DFT results

1. Ir2SiS3 [P21]: r²SCAN+rVV10 volume 15.3 Å³ per atom
2. MgMn3Sn2 [P4mm]: DFT-r2SCAN volume 20.2 Å³ per atom
3. MgReH8 [C2/m]: DFT-PBEsol volume 8.5 Å³ per atom
4. Cs2NiBr6 [Fm-3m]: r²SCAN+rVV10 volume 31.9 Å³ per atom